{"formula": "(112̄0)-oriented hexagonal KZnP surface", "sg": "P6̄m2", "case": "slab thickness = 6.0 Å", "xc": "r2SCAN+rVV10", "ionization energy [eV]": 3.90}
{"formula": "(110)-oriented tetragonal ZrGeO₄ surface", "sg": "I4₁/amd", "case": "slab thickness = 9.5 Å", "xc": "AM05", "ionization energy [eV]": 7.46}